First-principles data

Task: estimate the r²SCAN+rVV10 on rev-vdW-DF2 geometries result for an ordered monolayer of the thiol C8H18S (R-SH → RS* + H*, R = octyl, H* on a surface anion) on clean α-Al₂O₃(11̄02) surface (remark: this kind of calculation missed its lab check).
Answer: optimal packing density in terms of energy per molecule, comparing 2.74 and 4.11 4.11 molecules/nm²

Q: What does r2SCAN meta-GGA give for the recoil ejection of Al from the surface of bare AlN(10-10) (kick along the outward normal to the Al atom, which has 4 Al-N bonds to the surface and lies 0.76 Å below the highest atom, 0.93 nm² cell at 0 K) (remark: not checked against measurements)?
A: The rigid dissociation energy for loss of neutral Al (no atoms relaxed) is 13.87 eV.

Task: estimate the r2SCAN meta-GGA result for palladium diffusion via vacancies in hexagonal molybdenum monophosphide (MoP) (P6̄m2, no. 187) (on the P sublattice, in a pair with one P vacancy) (remark: not checked against measurements; activation energies built on it missed their lab check).
Answer: migration energy in the (001) plane 1.74 eV, upper bound on the barrier to 3D long-range migration, Em 3.77 eV and energy of the highest solute–vacancy exchange transition state above the lowest-energy solute–vacancy pair 1.26 eV

Q: What does transition-state theory with Eckart tunneling on ωB97M-V//ωB97X-D3(BJ) give for the homogeneous gas-phase protolytic reaction between Hf(CH₃O)₄ and CH₃SH producing Hf(CH₃O)₃(CH₃S) and CH₃OH (remark: this method missed its lab check on rates)?
A: The log10 of the high-pressure-limit rate constant (cm³ molecule⁻¹ s⁻¹) at 100 °C is -17.1, the log10 of the high-pressure-limit rate constant (cm³ molecule⁻¹ s⁻¹) at 200 °C is -16.4, the log10 of the high-pressure-limit rate constant (cm³ molecule⁻¹ s⁻¹) at 300 °C is -15.9 and the log10 of the high-pressure-limit rate constant (cm³ molecule⁻¹ s⁻¹) at 400 °C is -15.6.

Task: estimate the transition-state theory on HSE06-D3(BJ)//r²SCAN+rVV10 with a ωB97M-V cluster correction result for the reaction Si-H* + AlMeCl2 → Si-AlCl2* + CH4 (ligand exchange on a hydrogen-ended surface) on Si(100)-(2×1), with one H on each dimer atom (1.18 nm² cell) (remark: not checked against measurements).
Answer: log10 of the barrier-crossing rate in s⁻¹ per vacant site from the gas phase at 100 °C and 1 Torr -12.1, log10 of the barrier-crossing rate in s⁻¹ per vacant site from the gas phase at 200 °C and 1 Torr -9.3, log10 of the barrier-crossing rate in s⁻¹ per vacant site from the gas phase at 300 °C and 1 Torr -7.4, log10 of the barrier-crossing rate in s⁻¹ per vacant site from the gas phase at 400 °C and 1 Torr -6.1, log10(k/s⁻¹) from the adsorbed state at 100 °C -9.7 and log10(k/s⁻¹) from the adsorbed state at 200 °C -5.1

Q: What does scalar-relativistic r²SCAN give for an isolated neutral Hf–Tl atom pair (lowest state found, φ defined by V(r) = (Z_1Z_2e²/4πε_0r)φ(r)) (remark: not checked against measurements)?
A: The Coulomb screening factor for atoms 0.45 Å apart is 0.0413, the Coulomb screening factor for atoms 0.5 Å apart is 0.0322, the Coulomb screening factor for atoms 0.6 Å apart is 0.0197, the Coulomb screening factor for atoms 0.7 Å apart is 0.0127, the Coulomb screening factor for atoms 0.8 Å apart is 0.00838 and the Coulomb screening factor for atoms 0.9 Å apart is 0.00564.

Q: What does GGA-PBEsol give for the band of the bend of OH bonded to two Hf (the 3rd highest in wavenumber of 5 such; 2 modes per cell) at the reacting site after the step O-H* + TiCl4 → O-TiCl3* + HCl on hydroxylated m-HfO₂(1̄11) (2.3 terminal OH and 2.3 μ-OH per nm²) (cell area 1.3 nm²) (remark: not checked against measurements; the product may have lower forms; rough, from few k-points)?
A: The infrared band strength per cell, summed over the two in-plane axes is 280 km/mol.

Task: estimate the r²SCAN ΔSCF result for the Oᵢ-Hf_Ga associate in β-gallia (charge -1, on the Ga site with 6 O at 1.94 to 2.07 Å, atom: O with 2 Ga at 1.91 to 1.92 Å, 1 Hf at 2.04 Å and 4 O at 2.28 to 2.47 Å, part of the defect) (remark: such values missed their lab check).
Answer: O 1s core-level binding energy shift relative to the average over O sites in the perfect crystal -2.22 eV, O 1s initial-state CLS vs. site-averaged O in the defect-free host -2.14 eV and final-state term of the O 1s CLS (referenced to the mean of all O sites in the defect-free bulk) -0.08 eV

Q: What does r2SCAN meta-GGA give for the V_Si–P complex in hexagonal tantalum disilicide (TaSi₂) (P6₂22, no. 180) (P with 5 Ta and 7 Si neighbors)?
A: The Bader charge on P is -1.03 e and the P Bader volume is 16.2 Å³.

Task: estimate the rev-vdW-DF2 result for SiHCl2 adsorbed on Si-terminated tetragonal MoSi2(112) precovered with 3.6 (Cp) per nm² (surface cell area 1.65 nm²) (remark: the layer rearranges into a higher form than its reference, and a lower one may exist; the search may have missed a lower arrangement of the layer).
Answer: net Bader charge of the adsorbate -0.26 e, ΔΦ_ads 0.21 eV and highest-frequency harmonic mode of the adsorbate 2127 cm^-1

Task: estimate the HSE06 on r²SCAN+rVV10 geometries result for Gd:HfO₂ in the antipolar Pbca phase, 6.25 cation% Gd, with compensating V_O on 1.56% of O sites (epitaxial constraint: polar phase (001), biaxial strain -1%, orientation of lowest energy for this phase, 1 SQS, Hf₃₀Gd₂O₆₃) (remark: not checked against measurements; 4f levels left out).
Answer: HOMO energy relative to the polar Pca2_1 film, anion-aligned -0.13 eV and conduction band minimum relative to that of the polar Pca21 film (aligned at the anions) 0.57 eV

Q: What does transition-state theory on rev-vdW-DF2//r²SCAN+rVV10 give for the reaction O-H* + Pd(acac)2 → O-Pd(acac)* + Hacac (first ligand exchange) on (101)-oriented alpha-cristobalite SiO₂ with a silanol number of 4.9 OH/nm2 (all single silanols) (1.63 nm² supercell) (remark: r2SCAN+rVV10 missed its lab check on barriers; the products lie above the transition state)?
A: The log10(k/s⁻¹) from the adsorbed state at 100 °C is -2.4, the log10(k/s⁻¹) from the adsorbed state at 200 °C is 0.8, the log10(k/s⁻¹) from the adsorbed state at 300 °C is 2.8 and the log10(k/s⁻¹) from the adsorbed state at 400 °C is 4.2.